Calculated properties

A neutral Ge-site vacancy in SnHf2GeO8 (Pmmm) (48-atom cell) was studied in DFT-HSE06, where its calculated widest gap near the Fermi level equals 2.232 eV, its calculated gap between filled and empty levels equals 2.232 eV, its net spin moment of the cell equals 4 μB and its largest spin moment on one atom equals 0.786 μB.
Within DFT (LDA), Pt2HfMgSb2 (I-42d) (remark: doubtful: it includes the strain energy of another functional's geometry) is found to have a formation energy of -0.88 eV/atom.
Neutral antisite Co on the Ir sublattice in Co2IrSc4 (R-3m) (28-atom cell) was studied in DFT-PBEsol, where its density of states within about 0.4 eV of the Fermi level equals 0.642 states/eV per atom.
Mo2TiZrC4 (P-1) was studied in DFT-PBEsol, where its density of states within about 0.4 eV of the Fermi level equals 0.337 states/eV per atom.
F incorporated on the O sublattice (site 4 of 8) in TiNb2HfO8 (Pm) (1 in 16) was studied in HISS, where its density of states within about 0.4 eV of the Fermi level equals 0.157 states/eV per atom.
BiSn3Ni12 (P4/mmm) was studied in PET-OMat-S (machine-learned potential), where its elastic constant C44 equals 78.48 GPa and its Poisson's ratio (Hill average) equals 0.314.
The (11-20) surface of LaInAl (P-6m2) (9.5 Å film) was studied in AM05, where its calculated band gap equals 0.00 eV.
Within HISS, the (10-10) surface of SrPb2Te3 (P-3m1) (11.9 Å film) is found to have a calculated band gap of 1.45 eV.
Within DFT-PBEsol, Pt2AgGa2 (P4/mbm) is found to have a density of states within about 0.4 eV of the Fermi level of 0.233 states/eV per atom.
Within PET-OMAD-S (machine-learned potential), Pb incorporated on the Al sublattice (site 2 of 3) in Al5TaTi4 (P4/mmm) (1 in 20) is found to have a substitution energy of 1.74 eV.
Within DFT-PBEsol, a (11-20) slab of NbTiHfN3 (P3m1) (9.3 Å film) is found to have a work function of 3.28 eV.
In2CuNiPd (P3m1) was studied in DFT-r2SCAN, where its lattice constant a equals 4.314 Å and its lattice constant c equals 5.232 Å.
Pt substituting for Cu in chalcopyrite CuBSe2 (I-42d) (1 in 10) was studied in DFT-PBEsol (remark: doubtful: the moment doesn't fit the electron count, so bands are partly filled on this k-mesh), where its calculated widest gap near the Fermi level equals 0.912 eV and its calculated gap between filled and empty levels equals 0.000 eV.
Al incorporated on the Zn sublattice in Zn2AgZr (Fm-3m) (1 in 16) was studied in r²SCAN+SOC, where its substitution energy equals 0.07 eV.
A (010) slab of AuNaI3 (C2/m) (8.1 Å film) was studied in TPSS (remark: doubtful: it includes the strain energy of another functional's geometry), where its surface energy equals 0.02 J/m2.
Neutral interstitial P in Ta2BP (P6_3/mmc) (32-atom cell, from the pure elements) was studied in SevenNet-0 (machine-learned potential), where its formation energy equals 0.92 eV.
Within DFT-r2SCAN, WSi3O8 (C222) is found to have a volume of 9.6 Å³/atom.
FrAt (Pm-3m) was studied in mBEEF, where its calculated widest gap near the Fermi level equals 3.373 eV and its calculated gap between filled and empty levels equals 3.373 eV.
Within MVS, Rh incorporated on the Ge sublattice in α-GeSe (Pnma) (1 in 16) is found to have a net spin moment of the cell of 0.991 μB and a largest spin moment on one atom of 0.616 μB.
Within DFT-r2SCAN, a neutral Se vacancy (next to 3 Hg and 1 Mg) in Mg2HgZn2Se5 (Cm) (30-atom cell) is found to have a calculated widest gap near the Fermi level of 1.371 eV and a calculated gap between filled and empty levels of 1.371 eV.
Within DFT-PBEsol, RbCsTeSe (P3m1) is found to have a lattice constant a of 5.711 Å and a lattice constant c of 6.117 Å.
Within HISS, a (110) thin film of Rb2TeO2F4 (about 10 Å thick ({10-10} on the underlying hexagonal axes), with K for the outermost Rb) is found to have a calculated band gap of 6.09 eV.
Within DFT-r2SCAN, Cl incorporated on the S sublattice (site 1 of 2) in Cd4S3Se (P-4m2) (1 in 12) is found to have a lattice constant a of 4.234 Å, a lattice constant c of 11.92 Å, a mean distance from the doped site to its 4 nearest neighbours of 2.779 Å and a change in volume per atom of 1.890 %.
Cd2GeTe4 (I-42m) was studied in DFT-PBEsol, where its volume equals 33.8 Å³/atom.